Simulation summary

## In<sub>6</sub>La<sub>5</sub>Sr (Immm), neutral strontium-on-lanthanum antisite defect (site 2 of 3), 24 atoms per supercell
r2SCAN+SOC results
density of states within about 0.4 eV of the Fermi energy: 0.640 states/eV per atom

## Ag6InSn (P-6m2), Ga substituting for Sn, 1 in 6
optPBE-vdW results
density of states within about 0.4 eV of the Fermi energy: 0.306 states/eV per atom

## Ga<sub>2</sub>AuPt (Pmc2<sub>1</sub>)
DFT-HSE06 results
density of states within about 0.4 eV of the Fermi energy: 0.227 states/eV per atom

## Zn<sub>3</sub>Mg<sub>5</sub> (P6<sub>3</sub>/mcm), tin dopant on a magnesium site (8-fold site), 1/20 substitution
DFT-HSE06 results
density of states within about 0.4 eV of the Fermi energy: 0.309 states/eV per atom

## In<sub>6</sub>ZrMg (P4/mmm)
vdW-DF3-opt1 results
density of states within about 0.4 eV of the Fermi energy: 0.481 states/eV per atom

## Zr6AuAg (I4/mmm)
DFT-PBEsol results
density of states within about 0.4 eV of the Fermi energy: 0.834 states/eV per atom

## Al<sub>3</sub>NiPt<sub>2</sub> (R3m), neutral aluminum self-interstitial, 24 atoms per supercell
AM05 results
density of states within about 0.4 eV of the Fermi energy: 0.423 states/eV per atom

## Co<sub>3</sub>Ru<sub>3</sub>Mo<sub>2</sub> (P-6m2), neutral molybdenum monovacancy (site 1 of 2), 24 atoms per supercell
AM05 results
density of states within about 0.4 eV of the Fermi energy: 1.262 states/eV per atom
near-E<sub>F</sub> spin polarization: -5.64 %
total magnetization of the cell: 4.027 μB
maximum atom-resolved spin moment: 0.653 μB

## In6Al7 (R-3m), neutral Al vacancy (12-fold site), 26-atom cell
optB86b-vdW results
density of states within about 0.4 eV of the Fermi energy: 0.416 states/eV per atom

## CoRhCaP<sub>2</sub> (I-4m2), neutral phosphorus-on-rhodium antisite defect, 25 atoms per supercell
r2SCAN+rVV10 results
density of states within about 0.4 eV of the Fermi energy: 0.422 states/eV per atom
near-E<sub>F</sub> spin polarization: 3.92 %
total magnetization of the cell: 5.239 μB
maximum atom-resolved spin moment: 1.130 μB

## LaY2AlC (P2/m), Zr substituting for La, 1 in 6
HSEsol results
density of states within about 0.4 eV of the Fermi energy: 0.264 states/eV per atom

## CuIrO<sub>4</sub> (I4<sub>1</sub>md), neutral iridium monovacancy, 24 atoms per supercell
DFT-HSE06 results
density of states within about 0.4 eV of the Fermi energy: 0.290 states/eV per atom

## Nb2Cu3Al (P63/mmc), Zr substituting for Nb, 1 in 12
DFT-PBEsol results
density of states within about 0.4 eV of the Fermi energy: 1.081 states/eV per atom
total magnetization of the cell: 0.000 μB
maximum atom-resolved spin moment: 0.000 μB
near-E<sub>F</sub> spin polarization: -10.70 %

## NiRh<sub>3</sub>La<sub>2</sub>As<sub>4</sub> (P-4m2), germanium dopant on an arsenic site (site 3 of 3), Ge doping level: 6.25%
DFT-HSE06 results
remark: doubtful: differences from other cells or methods may come from unequal k-meshes, smearings or other settings
density of states within about 0.4 eV of the Fermi energy: 0.391 states/eV per atom

## TaPt2 (Immm), neutral H interstitial, 27-atom cell
DFT-PBEsol results
density of states within about 0.4 eV of the Fermi energy: 0.483 states/eV per atom

## CaLa5S8 (I-4), neutral S vacancy (site 1 of 2), 28-atom cell
DFT-PBEsol results
density of states within about 0.4 eV of the Fermi energy: 0.526 states/eV per atom

## RhLaSi<sub>2</sub> (C2/c), yttrium dopant on a lanthanum site, 1/8 substitution
DFT-HSE06 results
density of states within about 0.4 eV of the Fermi energy: 0.403 states/eV per atom

## 1T-NbS<sub>2</sub> (P-3m1), germanium dopant on a niobium site, 1/9 substitution
GFN1-xTB (tight binding) results
remark: doubtful: it relaxed to a cell whose proportions differ from the given one's by over 8%
density of states within about 0.4 eV of the Fermi energy: 0.845 states/eV per atom

## Mo<sub>2</sub>Ta<sub>2</sub>Se<sub>7</sub>Te (Pm), neutral selenium-on-molybdenum antisite defect (next to 6 Se), 24 atoms per supercell
rVV10 results
density of states within about 0.4 eV of the Fermi energy: 0.551 states/eV per atom

## Sn<sub>2</sub>Pd<sub>13</sub> (P-1)
DFT-PBEsol results
density of states within about 0.4 eV of the Fermi energy: 1.020 states/eV per atom

## WTaSi (Pnma)
DFT-PBEsol results
density of states within about 0.4 eV of the Fermi energy: 0.601 states/eV per atom

## NpSi3 (P4/mmm), Hf substituting for Np, 1 in 8
optB88-vdW results
density of states within about 0.4 eV of the Fermi energy: 1.034 states/eV per atom
near-E<sub>F</sub> spin polarization: 8.97 %
maximum atom-resolved spin moment: 2.625 μB

## GeSi<sub>7</sub>C<sub>2</sub> (R3m)
GFN1-xTB (tight binding) results
density of states within about 0.4 eV of the Fermi energy: 0.089 states/eV per atom

## ZrCo<sub>2</sub>Si<sub>2</sub> (I4/mmm)
r2SCAN+rVV10 results
density of states within about 0.4 eV of the Fermi energy: 0.491 states/eV per atom